DFT results

HSE06 on r²SCAN geometries gives an H atom (neighbours Ga at 1.61 Å (which has 3 O), In at 2.25 Å (5 O); nearest O at 2.68 and 2.69 Å; H at 2.23 Å) at an O vacancy holding two H (charge 0; as two H on metals; the missing O was bonded to 2 In and 1 Ga; nearest metals Ga at 1.8 Å, In at 2.3 Å, In at 2.4 Å, Ga at 3.2 Å and Ga at 3.4 Å) in low-density non-crystalline InGaZnO₄ (mass density 5.24 g/cm³) (remark: such values missed their lab check, which had only other elements; a learned potential made the glass) a quadrupole coupling C_Q of ²H of 0.072 MHz and a field-gradient asymmetry η of 0.14.
LAK on r²SCAN geometries predicts that an H atom (neighbours Ga at 1.69 Å (which has 3 O), In at 2.03 Å (5 O); nearest O at 2.53 and 2.61 Å) at an O vacancy holding one H (charge -1; as H on metal; the missing O was bonded to 1 In and 2 Ga; nearest metals Ga at 1.8 Å, In at 2.1 Å, Ga at 2.7 Å, In at 3.2 Å and Zn at 3.3 Å) in amorphous phase of In-Ga-Zn-O with 2:1:1 cation stoichiometry (remark: such values missed their lab check, which had only other elements; a learned potential made the glass; it may ionize in a larger cell; metals trap two of the electrons, and in HSE06 such forms are almost never as stable as charge +1; includes a lasting rearrangement of the glass) has a quadrupole coupling C_Q of ²H of 0.046 MHz and a field-gradient asymmetry η of 0.55.
HSE06 on r²SCAN geometries gives an H atom (of a hydroxyl; nearest O at 0.999 and 1.67 Å; its O has Ga at 1.87 Å (which has 4 O), Zn at 1.96 Å (4 O)) at interstitial H (charge -1; as a hydroxyl; nearest metals Ga at 2.4 Å, Zn at 2.6 Å, Zn at 2.8 Å, In at 2.9 Å and Ga at 3.0 Å) in amorphous phase of In-Ga-Zn-O with 4:2:3 cation stoichiometry (remark: such values missed their lab check, which had only other elements; a learned potential made the glass; metals trap two of the electrons, and in HSE06 such forms are almost never as stable as charge +1) a quadrupole coupling C_Q of ²H of 0.195 MHz and a field-gradient asymmetry η of 0.09.
DFT-r2SCAN predicts that an H atom (of a hydroxyl; nearest O at 0.967 and 2.26 Å; its O has Ga at 1.84 Å (which has 4 O), In at 2.20 Å (6 O)) at interstitial H (charge -1; as a hydroxyl; nearest metals Ga at 2.5 Å, Zn at 2.7 Å, In at 2.7 Å, Zn at 3.1 Å and In at 3.2 Å) in amorphous phase of In-Ga-Zn-O with 4:1:1 cation stoichiometry (remark: such values missed their lab check, which had only other elements; a learned potential made the glass; it may ionize in a larger cell; metals trap two of the electrons, and in HSE06 such forms are almost never as stable as charge +1) has a quadrupole coupling C_Q of ²H of 0.295 MHz and a field-gradient asymmetry η of 0.06.
LAK on r²SCAN geometries predicts that an H atom (neighbours In at 1.81 Å (which has 5 O), In at 2.07 Å (5 O); nearest O at 2.52 and 2.62 Å) at interstitial H (charge -1; as H on metal; nearest metals In at 1.8 Å, In at 2.1 Å, In at 3.1 Å, In at 3.5 Å and In at 3.7 Å) in indium gallium oxide (amorphous, 3 In per 1 Ga) (remark: such values missed their lab check, which had only other elements; a learned potential made the glass; usually not the lowest form at this charge) has a quadrupole coupling C_Q of ²H of 0.055 MHz and a field-gradient asymmetry η of 0.19.
LAK on r²SCAN geometries predicts that an H atom (of a hydroxyl; nearest O at 0.995 and 1.71 Å; its O has In at 2.17 Å (which has 6 O), In at 2.35 Å (6 O)) at interstitial H (charge +1; as a hydroxyl; nearest metals In at 2.4 Å, In at 2.4 Å, In at 2.8 Å, In at 2.9 Å and In at 3.3 Å) in In₂O₃ (amorphous) (remark: such values missed their lab check, which had only other elements; a learned potential made the glass) has a quadrupole coupling C_Q of ²H of 0.204 MHz and a field-gradient asymmetry η of 0.09.
HSE06 on r²SCAN geometries gives an H atom (neighbours Ga at 1.56 Å (which has 3 O); nearest O at 2.53 and 2.62 Å) at interstitial H (charge -1; as H on metal; nearest metals Ga at 1.6 Å, Zn at 2.4 Å, Ga at 3.0 Å, Ga at 3.2 Å and Zn at 3.3 Å) in amorphous Ga-Zn oxide (Ga:Zn = 1:1) (remark: such values missed their lab check, which had only other elements; a learned potential made the glass; usually not the lowest form at this charge) a quadrupole coupling C_Q of ²H of 0.071 MHz and a field-gradient asymmetry η of 0.08.
HSE06 on r²SCAN geometries gives an H atom (of a hydroxyl; nearest O at 0.985 and 1.79 Å; its O has In at 2.09 Å (which has 5 O), In at 2.19 Å (6 O)) at interstitial H (charge +1; as a hydroxyl; nearest metals In at 2.5 Å, In at 2.7 Å, In at 2.7 Å, In at 2.9 Å and Ga at 2.9 Å) in amorphous In-Ga-Zn oxide (In:Ga:Zn = 3:2:1) (remark: such values missed their lab check, which had only other elements; a learned potential made the glass) a quadrupole coupling C_Q of ²H of 0.235 MHz and a field-gradient asymmetry η of 0.05.
LAK on r²SCAN geometries predicts that an H atom (neighbours Ga at 1.61 Å (which has 3 O), In at 2.02 Å (5 O); nearest O at 2.67 and 2.73 Å) at an O vacancy holding one H (charge +1; as H on metal; the missing O was bonded to 1 In, 2 Ga and 1 Zn; nearest metals Ga at 1.8 Å, In at 2.0 Å, Ga at 2.5 Å, Zn at 2.6 Å and Ga at 3.7 Å) in amorphous phase of In-Ga-Zn-O with 1:2:1 cation stoichiometry (remark: such values missed their lab check, which had only other elements; a learned potential made the glass) has a quadrupole coupling C_Q of ²H of 0.081 MHz and a field-gradient asymmetry η of 0.12.
HSE06 on r²SCAN geometries predicts that an H atom (neighbours Zn at 1.67 Å (which has 3 O), Zn at 1.72 Å (3 O), In at 2.36 Å (5 O); nearest O at 2.71 and 2.72 Å) at an O vacancy holding one H (charge +1; as H on metal; the missing O was bonded to 1 In, 1 Ga and 2 Zn; nearest metals Zn at 1.9 Å, Zn at 1.9 Å, In at 2.3 Å, Ga at 2.9 Å and Ga at 3.6 Å) in amorphous In-Ga-Zn oxide (In:Ga:Zn = 1:1:2) (remark: such values missed their lab check, which had only other elements; a learned potential made the glass) has a quadrupole coupling C_Q of ²H of 0.053 MHz and a field-gradient asymmetry η of 0.76.
HSE06 on r²SCAN geometries gives an H atom (neighbours In at 1.79 Å (which has 5 O), In at 2.38 Å (5 O); nearest O at 2.79 and 2.96 Å) at an O vacancy holding two H (charge 0; as two H on metals; the missing O was bonded to 3 In and 1 Zn; nearest metals In at 2.0 Å, In at 2.5 Å, Zn at 2.5 Å, In at 2.7 Å and In at 2.8 Å) in amorphous In-Ga-Zn oxide (In:Ga:Zn = 5:1:3) (remark: such values missed their lab check, which had only other elements; a learned potential made the glass; includes a lasting rearrangement of the glass) a quadrupole coupling C_Q of ²H of 0.056 MHz and a field-gradient asymmetry η of 0.13.
HSE06 on r²SCAN geometries gives an H atom (neighbours Ga at 1.54 Å (which has 3 O); nearest O at 2.71 and 2.90 Å) at an O vacancy holding one H (charge +1; as H on metal; the missing O was bonded to 2 Ga and 2 Zn; nearest metals Ga at 1.7 Å, Zn at 2.5 Å, Zn at 2.7 Å, Zn at 3.4 Å and Ga at 3.6 Å) in gallium zinc oxide (amorphous, 1 Ga per 2 Zn) (remark: such values missed their lab check, which had only other elements; a learned potential made the glass; includes a lasting rearrangement of the glass) a quadrupole coupling C_Q of ²H of 0.084 MHz and a field-gradient asymmetry η of 0.06.